Simulation summary

r2SCAN meta-GGA gives SnLa₂Ge₂ (P4/mbm, #127) a computed band gap of 0.00 eV.